Calculated properties

| formula | system | functional | remark | harmonic vibrational frequency [cm^-1] |
|---|---|---|---|---|
| amorphous SiO2 surface carrying 4.1 × 10¹⁴ OH/cm² | band of the rock of CH3 bonded to Si (mixed with the antisymmetric Si-C stretch of CH3 bonded to Si; the 3rd highest in wavenumber of 3 such; one mode per cell) at the reacting site after the step O-H* + SiMe3(NC4H8) → O-SiMe2(NC4H8)* + CH4, lateral cell size 1.5 nm² | rev-vdW-DF2 | such values missed their lab check in r2SCAN+rVV10; one small patch, and a learned potential made the glass; the product may have lower forms | 673 |